Simulation summary

scalar-relativistic LDA predicts that an isolated pair of neutral K and Sc atoms (lowest electronic state found, classical scattering by the repulsive part of the potential, by centre-of-mass energy) (remark: not checked against measurements) has a diffusion cross-section Q⁽¹⁾ at E = 100 eV of 3.51 Å², a diffusion cross-section Q⁽¹⁾ at E = 300 eV of 1.98 Å², a diffusion cross-section Q⁽¹⁾ at E = 1000 eV of 0.948 Å² and a diffusion cross-section Q⁽¹⁾ at E = 3000 eV of 0.424 Å². scalar-relativistic PBE0 gives an isolated neutral Kr–Rb atom pair (lowest-energy electronic solution found, classical scattering integral over the repulsive part of the pair potential, energy as ECM) (remark: not checked against measurements) a diffusion cross-section Q⁽¹⁾ at E = 100 eV of 5.29 Å², a diffusion cross-section Q⁽¹⁾ at E = 300 eV of 3.02 Å², a diffusion cross-section Q⁽¹⁾ at E = 1000 eV of 1.53 Å² and a diffusion cross-section Q⁽¹⁾ at E = 3000 eV of 0.801 Å². scalar-relativistic CCSD(T) gives an isolated neutral K–Rb atom pair (lowest-energy electronic solution found, classical scattering integral over the repulsive part of the pair potential, energy as ECM) (remark: not checked against measurements) a diffusion cross-section Q⁽¹⁾ at E = 100 eV of 4.64 Å², a diffusion cross-section Q⁽¹⁾ at E = 300 eV of 2.59 Å² and a diffusion cross-section Q⁽¹⁾ at E = 1000 eV of 1.22 Å². scalar-relativistic ωB97M-V predicts that an isolated neutral C–Bi atom pair (lowest-energy electronic solution found, classical scattering integral over the repulsive part of the pair potential, energy as ECM) (remark: not checked against measurements) has a diffusion cross-section Q⁽¹⁾ at E = 100 eV of 3.13 Å², a diffusion cross-section Q⁽¹⁾ at E = 300 eV of 1.83 Å², a diffusion cross-section Q⁽¹⁾ at E = 1000 eV of 0.901 Å² and a diffusion cross-section Q⁽¹⁾ at E = 3000 eV of 0.415 Å². scalar-relativistic ωB97M-V predicts that an isolated neutral B–Ni atom pair (lowest-energy electronic solution found, classical scattering integral over the repulsive part of the pair potential, energy as ECM) (remark: not checked against measurements) has a diffusion cross-section Q⁽¹⁾ at E = 100 eV of 1.71 Å², a diffusion cross-section Q⁽¹⁾ at E = 300 eV of 0.995 Å², a diffusion cross-section Q⁽¹⁾ at E = 1000 eV of 0.445 Å² and a diffusion cross-section Q⁽¹⁾ at E = 3000 eV of 0.180 Å². scalar-relativistic PBE0 gives an isolated neutral H–Ne atom pair (lowest-energy electronic solution found, classical scattering integral over the repulsive part of the pair potential, energy as ECM) (remark: not checked against measurements) a diffusion cross-section Q⁽¹⁾ at E = 100 eV of 0.406 Å², a diffusion cross-section Q⁽¹⁾ at E = 300 eV of 0.170 Å² and a diffusion cross-section Q⁽¹⁾ at E = 1000 eV of 0.0476 Å². scalar-relativistic ωB97M-V gives an isolated neutral O–Ag atom pair (lowest-energy electronic solution found, classical scattering integral over the repulsive part of the pair potential, energy as ECM) (remark: not checked against measurements) a diffusion cross-section Q⁽¹⁾ at E = 100 eV of 2.76 Å², a diffusion cross-section Q⁽¹⁾ at E = 300 eV of 1.64 Å², a diffusion cross-section Q⁽¹⁾ at E = 1000 eV of 0.841 Å² and a diffusion cross-section Q⁽¹⁾ at E = 3000 eV of 0.385 Å². scalar-relativistic MP2 gives an isolated pair of neutral B and Sr atoms (lowest electronic state found, classical scattering by the repulsive part of the potential, by centre-of-mass energy) (remark: not checked against measurements) a diffusion cross-section Q⁽¹⁾ at E = 100 eV of 2.53 Å², a diffusion cross-section Q⁽¹⁾ at E = 300 eV of 1.36 Å², a diffusion cross-section Q⁽¹⁾ at E = 1000 eV of 0.591 Å² and a diffusion cross-section Q⁽¹⁾ at E = 3000 eV of 0.242 Å².